aqueous [VCl2(OH)2(H2O)2]⁻ ion, octahedral, S = 1 by ωB97M-V/SMD//B3LYP-D4 with no outer waters → lowest V–Cl WBI 0.40, largest V–Cl Wiberg bond order 0.41, lowest V–OH Wiberg bond index 0.74, maximum V–OH Wiberg bond index 0.75, lowest V–OH2 Wiberg bond index 0.22, highest WBI among the V–H2O bonds 0.23